r2SCAN-D4//ωB97X-D3(BJ) predicts that Ta(CH$_{3}$)$_{3}$Cl$_{2}$ + CH$_{3}$C(O)OH → Ta(CH$_{3}$C(O)O)(CH$_{3}$)$_{2}$Cl$_{2}$ + CH$_{4}$ (protonolysis, gas phase) (remark: the same calculation in ωB97M-V missed its lab check on transition metals' reaction enthalpies) has a reaction enthalpy at 298 K of -159.8 kJ/mol.